At the GW (G0W0@PBEsol) level, AlGa2InSb4 (Pm) shows a calculated bandgap energy of 0.78 eV.